Computed values

[r²SCAN on HSE06 geometries] bixbyite O3Y2, calcium–fluorine complex (Ca_{Y}–F_{O}), charge -1, spin 1/2, on the Y site with 6 O at a mean 2.28 Å, about C1 symmetry, nucleus: Ca with 5 O at 2.27 to 2.38 Å and 1 F at 2.30 Å, part of the defect, 4.24 Å from the atom with the most spin (remark: the isotropic part lacks core polarization): a_iso for calcium-43 = -2.09 MHz, anisotropic ⁴³Ca hyperfine constant b (A∥ = a + 2b) = -0.09 MHz
[PBEsol on HSE06 geometries] α-Al2O3 [R-3c], Ca on Al's site next to interstitial Cu, charge -1, spin 1/2, about C3 symmetry, nucleus: Ca with 9 O at 2.04 to 2.80 Å, part of the defect, 2.7 Å from the atom with the most spin (remark: this charge is never the stable one; the isotropic part lacks core polarization): a_iso for calcium-43 = -2.94 MHz, anisotropic ⁴³Ca hyperfine constant b (A∥ = a + 2b) = -0.06 MHz